First-principles data

hydroxylated (-111) surface of monoclinic ZrO2 with 4.5 bridging OH groups per nm², C atom (bonded to 3 H and Al; C-Al 1.97 Å) of intact adsorbed AlMe2Cl, coverage 0.75 per nm² by r²SCAN on r²SCAN+rVV10 geometries (remark: partly dissociated, with a bond stretched by over 18%; a bond of the surface opens) -> Bader effective charge of carbon in the ground state -0.68 e, Bader charge of C with the core hole (hole charge included) -1.35 e, extra electrons in the adsorbate's Bader volumes with the core hole relative to the ground state (overestimate of charge transfer) 0.13
HfI4 on Hf/N-terminated HfN(100) by rev-vdW-DF2 (remark: this method missed its lab check) -> ΔE_ads (negative for stable adsorption) -4.80 eV, formation energy referenced to solid Hf and gas-phase HI and H2 -9.77 eV
Pt at the Σ11 (113)[1-10] symmetric tilt grain boundary in fcc Cu, substituting on the most compressed Cu site, one solute atom per 0.85 nm² by DFT-r2SCAN (remark: this method missed its lab check) -> segregation energy relative to a substitutional site in bulk Cu (negative = favorable segregation) 0.04 eV
atomic N adsorbed on bare tetragonal W2N(001), of the β-Mo2N type, coverage 0.68 per nm² by r²SCAN+rVV10 (remark: this method missed its lab check; the surface is metastable, as it has a lower form) -> binding energy to the surface (negative if bound) -5.86 eV, adsorption energy using one-half the total energy of free N2 as the zero -1.07 eV
a-InZnO (In:Zn = 1:3), In atom (bonded to 5 O; 3.63 Å from the defect) at an O vacancy holding two H (charge +2; as one H on metal and a hydroxyl; the missing O was bonded to 3 In and 1 Zn; nearest metals Zn at 1.7 Å, In at 2.0 Å, In at 2.6 Å, In at 3.0 Å and In at 3.6 Å) by LAK on r²SCAN geometries (remark: such values missed their lab check, which had only other elements; a learned potential made the glass) -> ¹¹⁵In quadrupolar coupling constant C_Q -252 MHz
bare cubic TaN(100), distorted, surface Ta atom (bonded to 5 N, and to O and C of the adsorbate; 0.6 Å below the adsorbate-free surface's top heavy atom; one of 2 alike) beside intact adsorbed W(CO)6, coverage 0.65 per nm² by r²SCAN ΔSCF on r²SCAN+rVV10 geometries (remark: its lab check passed, but had no case like this; the thin slab distorts; the surface is metastable, as it has a lower form; a lower magnetic state wasn't used; the slab is probably too thin, so it may be 0.4 eV off; its calibration, in a metal, may not carry over) -> Ta 4f7/2 core-level binding energy (CLBE, Fermi-level reference, aligned to one measured peak) 24.13 eV
hydroxylated h-La2O3(0001) (10.0 OH nm⁻²), band of the bend of OH bonded to Hf and two La (the 2nd highest in wavenumber of 4 such; one mode per cell) at the reacting site after the step O-HfCl3* + H2O → O-HfCl2(OH)* + HCl (earlier: HfCl4 binds at O-H and loses Cl as HCl), 1.2 nm² cell by r²SCAN+rVV10 (remark: not checked against measurements; one of several forms of this termination; the product may have lower forms) -> IIR per cell (E ⊥ surface) 4.8 km/mol
gas-phase oxidative addition NbCp(CO)3 + H2O → NbHCp(OH)(CO)3 by ωB97X-D3(BJ) -> O–H distance in the product (broken bond) 2.48 Å, Mayer bond order (MBO) of the cleaved O–H bond in the product 0.00, interatomic distance R(Nb-O) of the newly created bond in the product 2.03 Å, Mayer bond order of the new Nb-O bond in the product 0.91, interatomic distance R(Nb-H) of the newly created bond in the product 1.80 Å, Mayer bond order of the new Nb-H bond in the product 0.91
dried amorphous SiO2 substrate with exposed, strained silicon sites and 1.4 × 10¹⁴ free OH groups per cm², C atom (bonded to H, 2 C and Mg; C-C 1.37 to 1.48 Å, C-Mg 2.34 Å) of intact adsorbed MgCp2, coverage 0.69 per nm² by r²SCAN on r²SCAN+rVV10 geometries (remark: one small patch, and a learned potential made the glass; the surface is metastable, as it has a lower form; partly dissociated, with a bond stretched by over 18%; at best metastable, as a reacted form is lower) -> Bader effective charge of carbon in the ground state -0.35 e
C-on-Ga substitution near the Si3N4/polar GaN interfaces, 0.5 Å into the GaN from interface 1, the Ga face, (0001), of GaN against Si3N4 by DFT-r2SCAN (remark: one site in one model; a metastable level in HSE06; includes a wider rearrangement of the stack; the same calculation in HSE06 missed its lab check) -> (0/-1) charge transition level above the VBM of GaN 2.04 eV
reaction Ir(C2H4)2(acac)* → Ir(CH3C(O)CC(CH3)O)(C2H4)2* + H* on Ir(111) precovered with 2.5 acac per nm², 1.61 nm² cell, acac: acetylacetonate by harmonic transition-state theory on RPBE//rev-vdW-DF2 (remark: the barrier may be far too high, as the path may not begin at the reactant's lowest pose; any barrier to entering the layer is left out; may be too fast, as any rise to the separated fragments isn't counted) -> log₁₀ of the reaction probability per gas-surface collision at 300 °C, without blocking by the layer -52.1
a bilayer of H-WSeTe (Se-W-Te from the bottom) in AbA CbC stacking, sites lettered from the bottom, anions in capitals by r²SCAN+rVV10 (remark: not checked against measurements) -> stacking energy relative to AbA BaB 30.21 meV per unit cell, electrostatic potential step Δφ across the slab (vacuum above minus below) 1362.0 mV, bottom-to-top interlayer electron transfer Δn 4.19 ×10¹² cm⁻²